Calculated properties

According to optB88-vdW, ZrCuSiAs in No. 129 has a density of states N(E) averaged over approximately E<sub>F</sub> ± 0.2 eV of 0.175 states/eV per atom.
At the rev-vdW-DF2 level, Mo<sub>3</sub>PtSSe<sub>4</sub>Te<sub>3</sub> in No. 6 (remark: doubtful: the cell and its end members may not have kept one structure) shows an enthalpy of mixing ΔH<sub>mix</sub> from the Pm end members Mo<sub>4</sub>SSe<sub>4</sub>Te<sub>3</sub> and Pt<sub>4</sub>SSe<sub>4</sub>Te<sub>3</sub> of 15.20 meV/atom.
At the HSE level, a 2D slab of MnPSeS<sub>2</sub> (remark: not the ground state) shows a max. atomic spin moment m<sub>s</sub> of 4.438 Bohr magnetons.
According to HSE, the (111) surface of diamond cubic Si in Fd-3m (12.6 Å film, hydrogen-capped) has an electron affinity χ of 3.56 eV.
At the GGA-PBEsol level, the (11-20) surface of Co2AlSi2 in P-3m1 (3.9 Å film) shows a surface formation energy of 1.88 J/m2.
At the DFT-LDA level, a 2D slab of ZrGeTe<sub>4</sub> in No. 36 (2 monolayers) shows an ionization potential of 4.86 eV.
At the PBE+D3(BJ) level, a neutral Se-site vacancy (V<sub>Se</sub>) in ZrSSe in No. 187 (periodic cell with 24 atoms) shows a density of states N(E) averaged over approximately E<sub>F</sub> ± 0.4 eV of 0.393 states/eV per atom.
According to GGA-PBE, a Ge substitutional on Ga (Ge<sub>Ga</sub>) (site 2 of 4) in CdGa<sub>4</sub>As<sub>4</sub>Se in No. 8 (1 of 12 replaced) (remark: doubtful) has a ΔE<sub>sub</sub> of 0.89 eV.